{"compound": "Heusler VNi₂Al", "method": "r²SCAN", "minimum optical phonon frequency ω_min at the Γ point (imaginary modes negative) [cm⁻¹]": 126.2}
{"compound": "Sc-Rh-Ag compound ScRh₂Ag", "space_group": "P4/mmm", "method": "r2SCAN+rVV10", "atomic volume [A^3/atom]": 15.5}
{"compound": "Mn2CdHgS3Se", "space_group": "Pm", "method": "HSE", "remark": "not the ground state", "atomic volume [A^3/atom]": 24.9}
{"compound": "Y-Hf-Al compound YHfAl", "space_group": "P4/nmm", "method": "r2SCAN+SOC", "atomic volume [A^3/atom]": 24.6}
{"compound": "Al₄SbAsBi₂", "space_group": "I-4", "system": "cell parameters taken from Ga₄SbAsBi₂", "method": "WC", "calculated minimum vertical band gap [eV]": 0.508}
{"compound": "Y-Pd-In-Al compound Y₃PdIn₂Al₃", "space_group": "P-62m", "method": "SevenNet-l3i5 (machine-learned potential)", "B0 [GPa]": 73}
{"compound": "Ta-Ir-Al compound TaIrAl", "space_group": "P-62m", "method": "GGA-PBEsol", "atomic volume [A^3/atom]": 15.4}
{"compound": "barium zinc fluoride BaZnF₅", "space_group": "C2/c", "method": "GGA-PBEsol", "remark": "without LO-TO splitting", "maximum zone-center phonon frequency (no LO-TO splitting) [cm⁻¹]": 533}
{"compound": "wurtzite CdS", "system": "uniaxially strained by -2.25% along [1-100]", "method": "r²SCAN", "minimum optical phonon frequency ω_min at the Γ point (imaginary modes negative) [cm⁻¹]": 40.78}
{"compound": "Ba-Sr-La-Ca compound Ba₂SrLa₃Ca₆", "space_group": "I4mm", "system": "biaxially strained by +1.5% in the (110) plane", "method": "HISS", "atomic volume [A^3/atom]": 48.7}
{"compound": "HgPbS2", "space_group": "P-4m2", "system": "at 1 GPa", "method": "HSE", "remark": "without LO-TO splitting", "maximum zone-center phonon frequency (no LO-TO splitting) [cm⁻¹]": 263}
{"compound": "NiCuAg3", "space_group": "Cm", "system": "at 8 GPa", "method": "EAM (force field)", "atomic volume [A^3/atom]": 14.4}
{"compound": "RbInW2O8", "space_group": "P-3m1", "method": "r²SCAN", "static dielectric constant κ": 5.7}
{"compound": "Hf3ZrCN3", "space_group": "Pmmm", "method": "GGA-PBEsol", "enthalpy of formation [eV/atom]": -1.78}
{"compound": "Hf-Au-Cu compound Hf₂Au₃Cu", "space_group": "P4mm", "method": "AM05", "DOS near EF (about ±0.2 eV) [states/eV per atom]": 0.508}
{"compound": "strontium hafnium tin oxide Sr₂HfSnO₆", "space_group": "C2/m", "system": "cell parameters taken from Sr₂TiSnO₆", "method": "r2SCAN+D3(BJ)-ATM", "remark": "without LO-TO splitting", "maximum zone-center phonon frequency (no LO-TO splitting) [cm⁻¹]": 883}